First-principles data

## zinc blende AlN with Sr on 16.7% of the cation sites and Ge on 16.7% of the cation sites, stress-free, one quasi-random Al32Sr8Ge8N48 cell
DFT-r2SCAN results
remark: not checked against measurements
a: 4.571 angstrom

## planar-constrained hexagonal h-AlN with 12.5% of the cations replaced by In and 12.5% by Gd, stress-free, one quasi-random Al36In6Gd6N48 cell
DFT-r2SCAN results
remark: not checked against measurements
a: 3.436 angstrom
unit-cell parameter c: 4.462 angstrom